A Zn atom (bonded to 4 O and 1 H; to 4 O without the defect; 2.18 Å from the defect) at an O vacancy with one H 3.7 Å away (charge -1; as H on metal; the missing O was bonded to 1 In, 1 Ga and 2 Zn; the metals nearest to the vacant site are Ga at 1.2 Å, Ga at 1.7 Å, Ga at 2.8 Å, Zn at 3.0 Å and In at 3.3 Å) in amorphous InGaZnO4 (cooled at 3 K/ps) was studied in r²SCAN (remark: such values missed their lab check; a learned potential made the glass; it may ionize in a larger cell; metals trap two of the electrons, and in HSE06 such forms are almost never as stable as charge +1), where its C_Q(⁶⁷Zn) equals -35.8 MHz and its quadrupolar asymmetry parameter η_Q equals 0.10. A Zn atom (bonded to 4 O; 3.07 Å from the defect) at interstitial H (charge -1; as a hydroxyl; nearest metals Zn at 2.7 Å, In at 2.7 Å, Zn at 2.8 Å, Zn at 3.1 Å and Zn at 3.1 Å) in In-Zn-O in the amorphous phase (In:Zn at. ratio 1:2) was studied in LAK on r²SCAN geometries (remark: such values missed their lab check; a learned potential made the glass; it may ionize in a larger cell; metals trap two of the electrons, and in HSE06 such forms are almost never as stable as charge +1; includes a lasting rearrangement of the glass), where its C_Q(⁶⁷Zn) equals -27.8 MHz.